Computed values

Within MACE-MPA-0 (machine-learned potential), monoclinic Cd2HgS2Se [Cm] is found to have a wavenumber of the lowest-lying optical phonon at the Brillouin zone centre (negative if imaginary) of 28.97 1/cm.
Within r2SCAN, trigonal C5Si3Ti2 [P3m1] (under 4 GPa pressure) is found to have an a-axis lattice constant of 3.151 Å, a length of lattice vector c of 13.04 Å, a D_calc of 3.555 g/cm^3, a mean nearest-neighbour distance of 1.904 Å, a shortest Ti–neighbor distance in the first coordination shell of 1.967 Å and a distance from titanium to the furthest atom in its first coordination sphere of 2.077 Å.
Within WC, tetragonal CCu2N2 [I4/mmm] is found to have a Debye temperature (elastic) of 339.5 K.
orthorhombic FeNiPdPt [Pmmm] (-1.5% isotropic strain within the (010) plane) was studied in PBEsol, where its distance from platinum to the furthest atom in its first coordination sphere equals 2.688 Å and its out-of-plane strain normal to (010) equals 1.698 %.
orthorhombic ordered Sn0.5Ge0.5O2 [Cmmm] (-1.5% isotropic strain within the (010) plane) was studied in PBEsol, where its effective mass of electrons equals 0.19 m₀.
Within rev-vdW-DF2, monoclinic ordered GeS0.25Se0.75 [Pm] (+2.4% isotropic strain within the (001) plane) is found to have a hole effective mass (harmonic mean over directions) of 0.555 m₀, a strain energy of 6.973 meV atom⁻¹ and a mean in-plane stress (negative in compression) of 1.995 GPa.
Within SevenNet-l3i5 (machine-learned potential), cubic BaNiO6SnW [F-43m] (remark: without LO-TO splitting) is found to have a highest Γ-point phonon frequency of 800 1/cm.
Within PET-OMAD-S+D3(BJ) (machine-learned potential), Mg3Bi2S2Cl8 [C2/m] is found to have an incompressibility of 36 GPa.
orthorhombic AlBN2 [Pmc2_1] (+2% axial strain in the [100] direction) was studied in r2SCAN, where its calculated band gap equals 5.00 eV.
Within vdW-DF-cx, InGaS2 [P63mc] (remark: without LO-TO splitting) is found to have a highest Γ-point phonon frequency of 327 1/cm.
Within PET-OMat-S (machine-learned potential), orthorhombic AlGa2PSb2 [Imm2] (remark: without LO-TO splitting) is found to have a highest Γ-point phonon frequency of 360 1/cm.
orthorhombic AsGaIn3PSb2 [Pmm2] (-2% axial strain in the [001] direction) was studied in PET-OMat-S (machine-learned potential), where its volume per atom equals 30.4 Å^3/atom.
VSnSe4 [P-3m1] (+1.5% uniaxial strain along [11-20]) was studied in LDA, where its N(E) within ~0.2 eV of E_F equals 0.472 states/eV per atom, its near-E_F spin polarization equals 65.48 % and its highest spin magnetic moment among all atomic sites equals 1.198 μB.
Within r2SCAN, PbSi5 [P3m1] is found to have a D_calc of 4.206 g/cm^3, a mean nearest-neighbour distance of 2.395 Å, an a-axis lattice constant of 4.001 Å, a length of lattice vector c of 9.898 Å and an average Pb-site bond length (4 nearest neighbors) of 2.583 Å.
Within PBE, 1T-IrTe2 (+0.75% axial strain in the [11-20] direction) is found to have a N(E) within ~0.2 eV of E_F of 0.591 states/eV per atom and a ⟨v_F⟩ of 5.755 10⁵ m/s.
trigonal Se7Ta2TeW2 [P3m1] was studied in PBE, where its N(E) within ~0.4 eV of E_F equals 0.388 states/eV per atom.
rock-salt LaP (+2.4% (001) biaxial strain, out-of-plane dimension fixed) was studied in PBE, where its strain energy equals 17.43 meV atom⁻¹ and its mean in-plane stress (negative in compression) equals 3.929 GPa.
Within PBEsol, monoclinic CGe5Si6 [Cm] (+5.4% [001]/[010] shear strain) is found to have a calculated band gap of 0.00 eV.
Within SevenNet-0+D3(BJ) (machine-learned potential), orthorhombic ordered Na0.25Li0.75H [Pmmm] (-0.75% isotropic strain within the (100) plane) is found to have a strain energy of 0.368 meV atom⁻¹ and a mean in-plane stress (negative in compression) of -0.929 GPa.
Within PBE+D3(BJ), tetragonal Al2LaLuO6 [P4/nbm] is found to have a calculated E_g^dir of 3.554 eV.
Within PBE, hexagonal Al3Sb3Zr10 [P-62m] (-1.2% isotropic strain within the (0001) plane) is found to have a N(E) within ~0.4 eV of E_F of 0.652 states/eV per atom, a strain energy of 5.428 meV atom⁻¹ and a mean in-plane stress (negative in compression) of -3.434 GPa.
tetragonal Al2Cu [P4/mmm] was studied in PET-MAD-S 1.6 (machine-learned potential), where its formation energy per atom equals -0.03 eV/atom. As measured, Al2Cu (θ, I4/mcm) has a formation enthalpy of -40.2 kJ/mol.
Within SevenNet-l3i5 (machine-learned potential), cubic ordered Ta0.75Nb0.25C [Pm-3m] (+2.4% isotropic strain within the (001) plane) is found to have a wavenumber of the lowest-lying optical phonon at the Brillouin zone centre (negative if imaginary) of 46.44 1/cm.
monoclinic CoGe4NiPd2 [Pm] (-1.5% axial strain in the [001] direction) was studied in SevenNet-0 (machine-learned potential) (remark: doubtful: it relaxed to a cell whose proportions differ from the given one's by over 8%), where its volume per atom equals 14.9 Å^3/atom.